Calculated properties

Within r2SCAN + SOC, electrons in Cu₂S₄SnZn in P4̄2c, #112 (remark: The undoped crystal's own electrons and holes change the coefficient by 10 μV/K or more up to 10¹⁸ per cm³ at 600 K and up to 10¹⁹ at 900 K, and the second set's often at heavier doping and lower temperature too. Those values hang on the gap, and on giving electrons and holes the same relaxation time. r2SCAN usually makes a gap too narrow. HSE06 gives these bands a gap of 1.28 eV) is found to have a largest ratio of power factor to scattering time at 300 K of 3.7 ×10¹⁰ W/(m K² s), a largest ratio of power factor to scattering time at 600 K of 12 ×10¹⁰ W/(m K² s) and a largest ratio of power factor to scattering time at 900 K of 23 ×10¹⁰ W/(m K² s).

Within r2SCAN meta-GGA, OPSmZn in R3̄m, #166 is found to have an average on-site force constant of Sm of 188 N/m, an average on-site force constant of Zn of 95 N/m, an average on-site force constant of P of 154 N/m and an average on-site force constant of O of 147 N/m.

Within r2SCAN + SOC, electrons in O₁₁Ta₂W₂ in R3̄m, #166 is found to have a S (300 K, doping 1e+18 cm⁻³) of -464 uV/K, a S (300 K, doping 1e+19 cm⁻³) of -270 uV/K, a S (300 K, doping 1e+20 cm⁻³) of -108 uV/K and a S (300 K, doping 1e+21 cm⁻³) of -40 uV/K.

Within r2SCAN meta-GGA, AlCsO₂ in Fd3̄m, #227 is found to have a frequency of the highest polar LO mode of 924 cm⁻¹.

Within HSE06 + SOC, holes in BeH₄O₄P₂ in P4₁2₁2, #92 is found to have a S (900 K, doping 1e+18 cm⁻³) of 784 uV/K, a S (900 K, doping 1e+19 cm⁻³) of 585 uV/K, a S (900 K, doping 1e+20 cm⁻³) of 387 uV/K and a S (900 K, doping 1e+21 cm⁻³) of 190 uV/K.

Within r2SCAN meta-GGA, BaAg2F8 in I-4 (remark: without LO-TO splitting) is found to have a highest-frequency Γ mode without LO–TO splitting of 614 cm⁻¹.

Ba₃O₉Ru₂ in R3̄c, #167 was studied in r2SCAN meta-GGA, where its F_vib(50 K) equals 54 meV/atom, its F_vib(100 K) equals 51 meV/atom, its F_vib(200 K) equals 37 meV/atom, its F_vib(298 K) equals 15 meV/atom, its F_vib(600 K) equals -92 meV/atom and its F_vib(1000 K) equals -291 meV/atom.

The As 3d5/2 core level of chalcopyrite-ordered In₀.₅Ga₀.₅As was studied in HSE06 hybrid DFT, where its core-electron binding energy (CEBE) measured from the VB top equals 39.92 eV.

Holes in GaInO₄Zn in R3m, #160 was studied in r2SCAN + SOC, where its S (600 K, doping 1e+18 cm⁻³) equals 738 uV/K, its S (600 K, doping 1e+19 cm⁻³) equals 540 uV/K, its S (600 K, doping 1e+20 cm⁻³) equals 342 uV/K and its S (600 K, doping 1e+21 cm⁻³) equals 152 uV/K.

Within HSE06 + SOC, holes in brannerite-type O₆V₂Zn is found to have a S (300 K, doping 1e+18 cm⁻³) of 621 uV/K, a S (300 K, doping 1e+19 cm⁻³) of 424 uV/K, a S (300 K, doping 1e+20 cm⁻³) of 232 uV/K and a S (300 K, doping 1e+21 cm⁻³) of 81 uV/K.

Within r2SCAN+rVV10, ordered SrTe₀.₇₅Se₀.₂₅ in P2/c, #13 (evaluated at temperature T = 300 K) is found to have a single-grain lattice thermal conductivity κ_l (a axis, 100 nm grain) of 3.8 W/m-K, a grain-interior phonon thermal conductivity parallel to b at 100 nm grain size of 3.4 W/m-K and a lattice thermal conductivity κ_L of an individual 100 nm crystallite along the c axis of 3.7 W/m-K.

NiTi2O5 in C2/c (at 300 K) was studied in r2SCAN+U, where its κ_L along a equals 8.3 W/m-K, its κ_L,b equals 8.3 W/m-K and its lattice thermal conductivity along [001] equals 9.5 W/m-K.